First-principles data

formula  space group  case  method  remark  result
NbFeBa2O6  Fm-3m  point defect Cl(O), substituted fraction x = 1/24  DFT (PBEsol)  not the ground state  calculated energy gap between occupied and unoccupied states 0.000 eV
triclinic CuWO4  P-1  Mn substituting for Cu, 1 in 4  HSE06 hybrid DFT  not the ground state  calculated energy gap between occupied and unoccupied states 0.118 eV; net spin magnetization integrated over the cell 7.999 μ_B; maximum site-projected spin moment 4.433 μ_B
AgLiSO4  I-4  point defect Hg(Ag), substituted fraction x = 1/5  DD-r²SCANH  -  calculated energy gap between occupied and unoccupied states 3.392 eV; net spin magnetization integrated over the cell 1 μ_B; maximum site-projected spin moment 0.518 μ_B
Hg2CdMgSe4  P3m1  point defect Li(i)^×, 32-site supercell  DFT (PBEsol)  -  calculated energy gap between occupied and unoccupied states 0.000 eV
GeS  R3m  point defect O(S), substituted fraction x = 1/16  HSE06 hybrid DFT  doubtful: the k-points may have missed a band edge, or a crossing of bands  calculated energy gap between occupied and unoccupied states 0.164 eV
SnGa8Fr6  Cm  dopants on mutually distant sites  r²SCAN+SOC  -  calculated energy gap between occupied and unoccupied states 0.000 eV
AlIn5As4Sb2  P3m1  -  DFT-LDA  -  calculated energy gap between occupied and unoccupied states 0.000 eV
In4Ga4Se7Te  P1  Cd substituting for In (site 1 of 4), 1 in 8  PBEsol+D3(BJ)  -  calculated energy gap between occupied and unoccupied states 0.000 eV
hexagonal LiO  P6_3/mmc  point defect Ni(Li) (site 2 of 2), substituted fraction x = 1/16  HSE06 hybrid DFT  -  calculated energy gap between occupied and unoccupied states 2.181 eV; net spin magnetization integrated over the cell 1 μ_B; maximum site-projected spin moment 1.083 μ_B
Bi2SrO4  C2/m  point defect P(O) (site 2 of 4), substituted fraction x = 1/16  DD-r²SCANH  -  calculated energy gap between occupied and unoccupied states 2.224 eV; net spin magnetization integrated over the cell 1 μ_B; maximum site-projected spin moment 0.359 μ_B
W2CuCaO8  P-1  -  HSE06 hybrid DFT  -  calculated energy gap between occupied and unoccupied states 3.106 eV; maximum site-projected spin moment 0.765 μ_B
Ga4AsSb3  P-4m2  point defect Cu(i)^×, 32-site supercell  DFT-LDA  -  calculated energy gap between occupied and unoccupied states 0.000 eV
Ge3Si3C8  R3m  point defect As(Ge) (site 2 of 3), 16.7% As-doped  HSE06 hybrid DFT  -  calculated energy gap between occupied and unoccupied states 0.000 eV
MgSiO3 ilmenite  -  point defect Cr(Si), substituted fraction x = 1/8  HSE06 hybrid DFT  -  calculated energy gap between occupied and unoccupied states 2.663 eV; net spin magnetization integrated over the cell 2 μ_B; maximum site-projected spin moment 1.999 μ_B
ZrHf3S5Se3  P3m1  vanadium substitutional on Hf (site 2 of 3), substituted fraction x = 1/9  DD-RSH-CAM  doubtful: the moment doesn't fit the electron count, so bands are partly filled on this k-mesh  calculated energy gap between occupied and unoccupied states 0.000 eV; net spin magnetization integrated over the cell 2 μ_B; maximum site-projected spin moment 1.888 μ_B
Ge6S3Se2Te  Cm  Al substituting for Ge (next to 4 S, 1 Se and 1 Te), 16.7% Al  HSE06 hybrid DFT  -  calculated energy gap between occupied and unoccupied states 0.000 eV